Simulation summary

Compound, System, Theory, Remark, Result, measured
InP/In0.75Al0.1875Ga0.0625P heterojunction (substrate: InP(001)), -, HSE06 with spin–orbit coupling, -, electron barrier from the first layer into the second 0.236 eV; hole barrier from the first layer into the second 0.016 eV; computed first layer's gap 1.384 eV; computed second layer's gap 1.636 eV, -
polar orthorhombic hafnia-structured ZrO2(100)/Au(001) interface, -, r²SCAN+rVV10 with HSE06 band edges, -, electron barrier 1.88 eV, "Au on ZrO2: Schottky barrier for electrons = 3.5 eV (ALD film on (100) Si, internal photoemission)"
film of ZrB12(100) (Fm-3m) on SrO(100) (Fm-3m), -, r²SCAN+rVV10, -, shortest distance across 1.51 Å; interface dipole 3.92 eV, -
AlAs/Ge0.96875Si0.03125 heterojunction (substrate: GaAs(110)), -, HSE06 with spin–orbit coupling, this method failed a lab check: barrier for electrons, electron barrier from the first layer into the second -0.002 eV, -
Ga0.5In0.5As/AlSb0.8125As0.1875 heterojunction (substrate: InP(001)), -, HSE06 with spin–orbit coupling, -, electron barrier from the first layer into the second 0.818 eV; hole barrier from the first layer into the second -0.273 eV; computed first layer's gap 0.652 eV; computed second layer's gap 1.197 eV, -
film of V5Si3(101) (I4/mcm) on K2Pt(111) (Fm-3m), -, r²SCAN+rVV10, -, shortest distance across 2.36 Å; interface dipole 2.99 eV, -
β-Ga1.25Al0.75O3/β-AlGaO3 heterojunction (substrate: β-Ga2O3(010)), -, a dielectric-dependent hybrid with spin–orbit coupling, this method failed a lab check: barrier for holes, hole barrier from the first layer into the second 0.017 eV, -
film of YMg(110) (Pm-3m) on Cu2GeSe3(010) (Cc), -, r²SCAN+rVV10, this method failed a lab check: work of separation, work of separation 2.47 J/m², -
film of C(111) (Fd-3m) on Al(111) (Fm-3m), -, r²SCAN+rVV10, this method missed its lab check, static permittivity of the film along the normal 5.83, -
ZrNi on c-BN(110), -, r2SCAN, -, interface energy 2.95 J/m², -
film of HfSe2(0001) (P-3m1) on BaTe2(112) (I4/mcm), -, r²SCAN+rVV10, -, work of separation 0.35 J/m²; shortest distance across 3.34 Å; interface dipole 0.89 eV, -
film of TaB2(10-12) (P6/mmm) on BaTe(100) (Fm-3m), -, r²SCAN+rVV10, this method failed a lab check: work of separation, work of separation 1.34 J/m², -
P63mc BeO(10-10) on Pm-3m RuAl(100), -, r²SCAN+rVV10, an idealized interface; this method failed its lab check, inverse interface capacitance with frozen ions -0.4 m²/F; added equivalent oxide thickness with frozen ions -0.1 Å, -
CaNb2O6(010) (Pbcn) deposited on ZrO2(001) (P42/nmc), -, r²SCAN+rVV10 with HSE06 band edges, -, valence offset (film less substrate) -0.07 eV; conduction offset (film less substrate) -0.48 eV, -
film of Cs(110) (Im-3m) on ZnGa2O4(110) (Fd-3m), -, r²SCAN+rVV10, -, shortest distance across 2.62 Å; interface dipole -2.26 eV, -
film of CuAl2(110) (I4/mcm) on ZnSnF6(01-12) (R-3), -, r²SCAN+rVV10, this method failed a lab check: work of separation, work of separation 0.95 J/m², -
Ga3Mo in contact with amorphous ZrO2, -, r²SCAN with HSE06 band edges, a learned potential made the glass; doubtful, hole barrier 3.94 eV, -
In0.875Ga0.125As0.25P0.75/InAs0.4375P0.5625 on InP(001), -, HSE06 with spin–orbit coupling, -, electron barrier from the first layer into the second -0.102 eV; hole barrier from the first layer into the second -0.135 eV; computed first layer's gap 1.134 eV; computed second layer's gap 0.896 eV, -
Ba(110) on Ta2Si(112) (CuAl2 structure), -, r²SCAN+rVV10, -, work of separation 1.97 J/m²; contact angle 0 degrees; spacing 2.33 Å, -
NiZn contact on AlN(10-10), -, r²SCAN with HSE06 band edges, this method failed its lab check, electron barrier 2.90 eV; hole barrier 2.70 eV, -
Mg substituting for Ge or Si at the interface between Si0.5Ge0.5 and the Ge(001) substrate, 0.78×10¹⁴ per cm², r2SCAN, the alloy is an ordered stand-in, segregation energy (from the interior of Ge) 0.06 eV; segregation energy (from the interior of Si0.5Ge0.5) -0.40 eV, -
VNi2 contact on β-Ga2O3(010), -, r2SCAN, -, interface energy 1.57 J/m², -
Pd(111) on MgSiN2(100) (β-NaFeO2 structure), -, r²SCAN+rVV10 with HSE06 band edges, -, electron barrier 3.62 eV, -
anatase-structured TiO2(001)/Al(001) interface, -, r²SCAN+rVV10 with HSE06 band edges, -, electron barrier 0.04 eV, -